RbNaRhF6 [P312]; GGA-PBEsol (remark: without LO-TO splitting); highest zone-center phonon frequency 577 cm⁻¹
Ca2MgAg4In3 [P-4m2]; HSEsol (remark: without LO-TO splitting); highest zone-center phonon frequency 228 cm⁻¹